Simulation summary

Calculations on VFe3 (Pm-3m) with DFT-LDA yield a magnetic moment of 0.57 μ_B/atom.
Calculations on BaCoO2 (Cmme) (+1.5% biaxial strain in the (010) plane) with AM05 yield a magnetic moment of 0.00 μ_B/atom.
With r2SCAN meta-GGA, we obtain for orthorhombic MnNi<sub>5</sub> (Cmmm) a magnetic moment of 1.14 μ_B/atom.
With r2SCAN meta-GGA, we obtain for cubic plutonium monosulfide (Pm-3m) a magnetic moment of 2.99 μ_B/atom.
With HSEsol, we obtain for monoclinic CoPt<sub>3</sub>Mn<sub>4</sub> (C2/m) (remark: not the ground state) a magnetic moment of 2.47 μ_B/atom.
Calculations on cubic DyCuPb (F-43m) with HISS (remark: doubtful: the cells may be in different spin or electronic states, so their differences needn't come from the stated change) yield a magnetic moment of 1.66 μ_B/atom.
With optB88-vdW, we obtain for orthorhombic In<sub>5</sub>MnPt<sub>6</sub> (Immm) a magnetic moment of 0.36 μ_B/atom.
Calculations on monoclinic LuCoGaO<sub>4</sub> (Cm) with Hartree-Fock yield a magnetic moment of 0.00 μ_B/atom.
Calculations on Ba4ZrTaRu2O12 (R-3m) (-0.5% biaxial strain in the (0001) plane) with DFT (PBEsol) yield a magnetic moment of 0.15 μ_B/atom.
With EV93, we obtain for Ba2LaRuO6 (P-1) a magnetic moment of 0.30 μ_B/atom.
With optB88-vdW, we obtain for orthorhombic VCo<sub>2</sub> (Immm) (cell parameters taken from VPt<sub>2</sub>) (remark: doubtful) a magnetic moment of 0.61 μ_B/atom.
With DFT (PBEsol), we obtain for β-NiMn a magnetic moment of 2.16 μ_B/atom.
With DFT (PBEsol), we obtain for tetragonal BaMn<sub>2</sub>Ge<sub>2</sub> (I4/mmm) ((001) biaxial strain, ε = +1%) a magnetic moment of 0.85 μ_B/atom.
Calculations on monoclinic C<sub>2</sub>CuN<sub>2</sub>Se<sub>2</sub> (C2/m) (under an applied pressure of 1 GPa) with DFT-LDA (remark: doubtful) yield a magnetic moment of 0.00 μ_B/atom.
Calculations on cubic KRbU<sub>2</sub>O<sub>6</sub> (Fm-3m) with sX-LDA yield a magnetic moment of 0.20 μ_B/atom.
Calculations on monoclinic Ti<sub>2</sub>VMoSe<sub>8</sub> (Cm) with HSE06 hybrid DFT yield a magnetic moment of 0.09 μ_B/atom.